DFT results

Calculations on Mn replacing B (MnB) in hexagonal boron nitride with DD-RSH-CAM (remark: a charge may not be stable; this method missed its lab check) yield a lower limit of the stable charge states of -2 e. With r2SCAN+rVV10 with HSE06 band edges, we obtain for the Ti interstitial (Ti_i) in GaSb (gallium antimonide) (remark: a lower state may be missing; a further charge may be stable) a lower limit of the stable charge states of 0.00 e. Calculations on the Si interstitial (Si_i) in cubic In3AlAs4 (P-43m) (an ordered alloy) with DD-RSH-CAM (remark: a lower state may be missing; a further charge may be stable; this method missed its lab check) yield a lower limit of the stable charge states of 0.00 e. Calculations on interstitial Au in cubic Y2O3 (Ia-3) with r2SCAN with HSE06 band edges (remark: a lower state may be missing; the carriers may be the host's own; the guest may have taken a host atom's site; a further charge may be stable) yield a lower limit of the stable charge states of -1 e. Calculations on Y on Mo's site in 3R-MoS2 (R3m) with DFT-HSE06 (remark: a charge may not be stable; not checked against measurements) yield a lower limit of the stable charge states of -3 e. Calculations on H replacing O (HO) in triclinic HfZrO4 (HZO) (P-1) (an ordered alloy, on the 2i site with 1 Hf + 2 Zr + 1 O neighbours at a mean 2.20 Å) with DD-RSH-CAM (remark: the carriers may be the host's own; a charge may not be stable; a further charge may be stable; this method missed its lab check) yield a lower limit of the stable charge states of -1 e. With r2SCAN with HSE06 band edges, we obtain for Cr replacing Si (CrSi) in 4H-silicon carbide (P63mc) (on the 2b site with 4 C neighbours at a mean 1.89 Å) (remark: this method missed its lab check) a lower limit of the stable charge states of -1 e. With r2SCAN with HSE06 band edges, we obtain for Co replacing Si (CoSi) in zinc blende GeSi (F-43m) (remark: this method missed its lab check) a lower limit of the stable charge states of -1 e. Calculations on Sc replacing W (ScW) in tungstenite (tungsten disulfide) (P63/mmc) with r2SCAN+rVV10 with HSE06 band edges (remark: a charge may not be stable; this method missed its lab check) yield a lower limit of the stable charge states of -3 e. Calculations on the N interstitial (N_i) in low quartz (silica) with DFT-HSE06 (remark: a lower state may be missing; a further charge may be stable; this method missed its lab check) yield a lower limit of the stable charge states of -3 e. With DFT-HSE06, we obtain for Zn replacing Ba (ZnBa) in tetragonal BTO (remark: the perfect host is probably unstable at 0 K) a lower limit of the stable charge states of 0.00 e. Calculations on a Sr substitutional (SrSi) in Si (silicon) with DD-RSH-CAM (remark: a charge may not be stable) yield a lower limit of the stable charge states of -2 e. Calculations on C replacing Ti (CTi) in cubic STO with r2SCAN with HSE06 band edges yield a lower limit of the stable charge states of 0.00 e. Calculations on a bismuth-on-aluminum substitution in sapphire (aluminum oxide) with DD-RSH-CAM (remark: a charge may not be stable) yield a lower limit of the stable charge states of -4 e. With DFT-HSE06, we obtain for As replacing N (AsN) in monoclinic GaAl7N8 (Cm) (an ordered alloy, on the 2a site with 3 Al + 1 Ga neighbours at a mean 1.91 Å) (remark: a further charge may be stable) a lower limit of the stable charge states of 0.00 e. With DD-RSH-CAM, we obtain for the N interstitial (N_i) in monoclinic zirconium dioxide (P21/c) (remark: a lower state may be missing; the guest may have taken a host atom's site; a further charge may be stable; this method missed its lab check) a lower limit of the stable charge states of -3 e. Calculations on the Ni interstitial (Ni_i) in beta-gallium(III) oxide (C2/m) with DFT-HSE06 (remark: a lower state may be missing; a further charge may be stable; this method missed its lab check) yield a lower limit of the stable charge states of 0.00 e. Calculations on interstitial Zn in wurtzite BeO (P63mc) with DFT-HSE06 (remark: a lower state may be missing; a further charge may be stable; this method missed its lab check) yield a lower limit of the stable charge states of -4 e. Calculations on Cr replacing Mg (CrMg) in normal spinel magnesium aluminate with DFT-HSE06 (remark: this method missed its lab check) yield a lower limit of the stable charge states of -1 e. Calculations on interstitial Ta in γ-InSe (R3m) with r2SCAN+rVV10 with HSE06 band edges (remark: a lower state may be missing) yield a lower limit of the stable charge states of -1 e. With r2SCAN with HSE06 band edges, we obtain for Rh on Ga's site in zinc-blende GaAs (F-43m) (remark: a charge may not be stable) a lower limit of the stable charge states of -2 e. Calculations on N replacing O (NO) in rhombohedral ZnInGaO4 (indium gallium zinc oxide) (R3m) (on the 3a site with 3 Ga neighbours at a mean 1.91 Å) with DFT-HSE06 (remark: not checked against measurements) yield a lower limit of the stable charge states of -1 e. Calculations on interstitial Cr in 2H-WSe2 (P63/mmc) with DD-RSH-CAM (remark: a lower state may be missing; this method missed its lab check) yield a lower limit of the stable charge states of 0.00 e. Calculations on interstitial Si in zinc-blende CdS (F-43m) with DFT-HSE06 (remark: a lower state may be missing; a further charge may be stable; this method missed its lab check) yield a lower limit of the stable charge states of 0.00 e.